First-principles data

orthorhombic AgZnGaSe3 in No. 20, temperature: 300 | Boltzmann equation in r2SCAN | isotropic average of the lattice thermal conductivity tensor at 300 K (Boltzmann transport, r2SCAN meta-GGA) 1.51 W/m-K | lowest directional κ_L at 300 K (r2SCAN, phonon BTE) 1.21 W/m-K | r2SCAN Boltzmann-transport lattice thermal conductivity anisotropy (highest/lowest direction) at 300 K 1.45 | r2SCAN BTE mode-averaged phonon linewidth normalized by frequency at 300 K 3.14 % | proportion of κ_L due to wave-like phonon tunnelling at 300 K (Boltzmann equation, r2SCAN) 10.16 %